Calculated properties

When tetragonal Hf$_{4}$Ru$_{5}$Zn (P4/mmm) (at 15 GPa) is calculated with HSE, the density of states within about 0.2 eV of the Fermi level is 0.245 states/eV per atom.
We ran r²SCAN on orthorhombic MoFe$_{2}$B$_{4}$ (Immm) (+2% biaxial strain in the (001) plane, other dimensions held) and found that its mean distance to the nearest neighbour is 1.968 Å, its shortest distance from Mo to its first shell of neighbours is 2.365 Å and its longest distance from Mo to its first shell of neighbours is 2.450 Å.
We ran PET-MAD-S 1.6 (machine-learned potential) on monoclinic Ag$_{2}$CdSiS$_{2}$Se$_{2}$ (C2) (+1.6% biaxial strain in the (001) plane) and found that its volume is 24 Å³/atom.
When tetragonal Rb$_{2}$TaSBr$_{5}$ (I4mm) (on the lattice of Cs2TaSBr5) is calculated with evGW@r2SCAN, the computed band gap is 5.0 eV.
When orthorhombic Rb$_{2}$SiSb$_{2}$ (Ibam) (-0.5% biaxial strain in the (010) plane) is calculated with r²SCAN, the computed band gap is 0.8 eV.
We ran GGA-PBEsol on monoclinic K$_{2}$LaSbTe$_{3}$S (Pm) and found that its formation energy is -1.0 eV/atom.
We ran MACE-MPA-0 (machine-learned potential) on rhombohedral Sn$_{2}$TaZrO$_{6}$ (R3m) (remark: without LO-TO splitting) and found that its highest zone-center phonon frequency is 632 cm-1.
We ran HSE on rhombohedral Sn$_{3}$Zn$_{2}$Te$_{5}$ (R$\bar{3}$m) (at 6 GPa) and found that its density of states within about 0.2 eV of the Fermi level is 0.135 states/eV per atom.
We ran mBEEF on hexagonal CsPuCO$_{5}$ (P6$_{3}$/mmc) and found that its largest spin moment on one atom is 3.273 μB.
When HfS2 (Fd-3m) is calculated with r2SCAN+D3(BJ), the volume is 22 Å³/atom.
When C4H3BrN2 (P21/c) (at 3 GPa) is calculated with r2SCAN+D4, the mean electron effective mass is 2.99 m_e.
We ran r2SCAN+D3(BJ) on Sn2S3Se (P-1) (-2.4% biaxial strain in the (001) plane) (remark: doubtful) and found that its hole mass (harmonic mean over directions) is 0.619 m_e.
We ran HSE06+BSE on BaB2O3F2 (P31m) and found that its binding energy of the lowest direct exciton is 1.131 eV and its refractive index at 589 nm with excitons is 1.742.
When tetragonal Hg$_{2}$TeS (P4/mmm) is calculated with GGA-PBEsol, the formation energy is 0.0 eV/atom.
We ran r²SCAN on monoclinic C$_{3}$H$_{9}$Br$_{2}$IS (C2/c) (at 2 GPa) and found that its lowest optical phonon at the zone centre (negative if imaginary) is 20.76 cm⁻¹.
When Zr3Rh2PdAlIn2 (Amm2) is calculated with BEEF-vdW, the density of states within about 0.2 eV of the Fermi level is 0.545 states/eV per atom.